Computed values

| formula | system | theory | remark | LDOS at E$_F$ (cation plane 7) [per eV per cation] | LDOS at E$_F$ (cation plane 8) [per eV per cation] |
|---|---|---|---|---|---|
| a shorted capacitor of polar (Pca21) Hf0.5Zr0.5O2 (001) between O-ended RuO2(100) electrodes | 8 cation planes thick, ordered alloy, rutile RuO2 strained to fit the film, abrupt single-domain model, polarization counted from cubic fluorite, with 1/2 H added for each outermost cation at its top interface, polarized toward the top interface, planes counted from the interface that the polarization points away from | r²SCAN+rVV10 | not checked against measurements; an electrode reconstructed | 0.0016 | 0.031 |
| a shorted capacitor of wurtzite AlN (0001) between W(110) electrodes | 8 cation planes thick, bcc W strained to fit the film, abrupt single-domain model, polarized from bottom to top, with one N vacancy in the layer of cation plane 7 from the bottom, one per 42 Å², neutral cell, planes counted from the interface that the polarization points away from | r²SCAN+rVV10 | not checked against measurements | 0.0061 | 0.021 |
| a shorted capacitor of polar (Pca21) ZrO2 (001) between Si-ended WSi2(001) electrodes | 8 cation planes thick, tetragonal WSi2 strained to fit the film, abrupt single-domain model, polarization counted from cubic fluorite, polarized from bottom to top, with one O moved from the film's outermost layer into the electrode at the bottom interface, one per 53 Å², neutral cell, planes counted from the interface that the polarization points away from | r²SCAN+rVV10 | not checked against measurements | 0.0067 | 0.079 |
| MFM capacitor at V = 0 (film: Pca21 Hf$_{0.5}$Zr$_{0.5}$O$_2$ (001), both electrodes: W (110)) | 8 cation planes thick, ordered alloy, bcc W strained to fit the film, abrupt single-domain model, polarization counted from cubic fluorite, with Pt in place of the metal of the electrode's first plane at its top interface, polarized toward the top interface, planes counted from the interface that the polarization points away from | r²SCAN+rVV10 | not checked against measurements; an electrode reconstructed | 0.0049 | 0.12 |
| wurtzite AlN(0001) thin film sandwiched between WSi$_2$(110) electrodes under short-circuit conditions | 8 cation planes thick, tetragonal WSi2 strained to fit the film, abrupt single-domain model, polarized from bottom to top, with one N moved from the film's outermost layer into the electrode at the top interface, one per 75 Å², neutral cell, planes counted from the interface that the polarization points away from | r²SCAN+rVV10 | not checked against measurements; an electrode reconstructed | 0.0047 | 0.015 |